{"compound": "Sr2Pd3Ga", "space_group": "P63/mmc", "method": "r2SCAN", "resistivity × MFP, worst axis [×10⁻¹⁶ Ω m²]": 20.9}